{"formula": "monoclinic PtRh₆Ni", "sg": "No. 12", "xc": "r2SCAN", "E_form [eV per atom]": 0.00}
{"formula": "tetragonal Fe₅V₂SiB₂", "sg": "No. 127", "xc": "r2SCAN", "E_form [eV per atom]": -0.28}
{"formula": "cubic InMgLaSr", "sg": "No. 216", "xc": "r2SCAN", "E_form [eV per atom]": -0.36}
{"formula": "rhombohedral Ni₁₅Mn₂Sr₂", "sg": "No. 166", "xc": "r2SCAN", "E_form [eV per atom]": -0.04}